First-principles data

r²SCAN run on Ru3Al2B2 in Cmmm, (100) surface, 6.0 Å film finished: surface energy = 2.71 J/m²
PBEsol run on (010) Sc2HfPd3Ge3 surface in Amm2, No. 38, d_slab = 5.8 Å finished: surface energy = 1.92 J/m²
SevenNet-l3i5 (machine-learned potential) run on (0001) WCuAl surface in P3112, No. 151, d_slab = 10.6 Å finished: surface energy = 2.21 J/m²
PBEsol run on (11-20) Ba2AuCuAs2 surface in P-6m2, No. 187, d_slab = 4.4 Å finished: surface energy = 0.70 J/m²
HSE06 run on (010) ordered Cd0.2Zn0.8Te surface in Cm, No. 8, d_slab = 8.7 Å finished: surface energy = 0.25 J/m²
MACE-MPA-0 (machine-learned potential) run on (110) Hf3Au5 surface in P4/mmm, No. 123, d_slab = 7.4 Å finished: surface energy = 1.11 J/m²
HSE06 run on WMo10 in C2/m, (100) surface, 4.8 Å film (remark: doubtful: it includes the strain energy of another functional's geometry) finished: surface energy = 3.37 J/m²
optB88-vdW run on (11-20) RbLiTeCl6 surface in P312, No. 149, d_slab = 6.6 Å (remark: doubtful: it includes the strain energy of another functional's geometry) finished: surface energy = 0.34 J/m²
HSE06 run on CoCu2Al4 in Cm, (010) surface, 6.9 Å film (remark: doubtful: it includes the strain energy of another functional's geometry) finished: surface energy = 1.60 J/m²
HSE06 run on (110) TiNb2Mo surface in Fm-3m, No. 225, d_slab = 9.1 Å (remark: doubtful: it includes the strain energy of another functional's geometry) finished: surface energy = 2.27 J/m²
BLYP+D3(BJ) run on (010) CaAs2 surface in P21/m, No. 11, d_slab = 7.5 Å (remark: doubtful: it includes the strain energy of another functional's geometry) finished: surface energy = 1.11 J/m²
MACE-MPA-0 (machine-learned potential) run on InAsF6 in R-3, (11-20) surface, 7.6 Å film (remark: doubtful) finished: surface energy = 0.10 J/m²
PBEsol run on La3Fe2B2N3 in I4/mmm, (100) surface, 7.3 Å film finished: surface energy = 1.64 J/m²
PBEsol run on (100) indium monobismuthide surface in P4/nmm, No. 129, d_slab = 12.2 Å finished: surface energy = 0.50 J/m²
r²SCAN run on (100) Au13Cu2 surface in P-1, No. 2, d_slab = 9.9 Å finished: surface energy = 1.07 J/m²
PBEsol run on (100) Sr2CuGaO3S surface in P4/nmm, No. 129, d_slab = 7.7 Å finished: surface energy = 0.89 J/m²